Simulation summary

| Formula | System | Theory | Remark | Common logarithm of the net per-site reaction rate in s⁻¹ at 150 °C, competition from other reactions ignored | Common logarithm of the net per-site reaction rate in s⁻¹ at 250 °C, competition from other reactions ignored | Common logarithm of the net per-site reaction rate in s⁻¹ at 350 °C, competition from other reactions ignored |
|---|---|---|---|---|---|---|
| methylated a-SiO$_2$ (SiOCH model) with 2.8 Si-CH$_3$ and 1.4 OH per nm² | reaction C-H* + RuO4 → C-(RuO4·H)* at a full inhibitor layer of butylphosphonic acid (bound by BuPO3H2 + OH* → PC4H10O3* + H2O; 0.7 per nm²), 1.45 nm² supercell, gas pressure 10 Pa | transition-state theory on rev-vdW-DF2//r²SCAN+rVV10 | not checked against measurements; one patch of a glass that a learned potential made; the slab may have a lower form; with estimated vibrations | -9.4 | -7.9 | -8.4 |